Calculated properties

pyrrole adsorbed on bare RuO2(110), coverage 0.85 per nm², intact by rev-vdW-DF2 -> shortest bond from adsorbate C to surface O 1.39 Å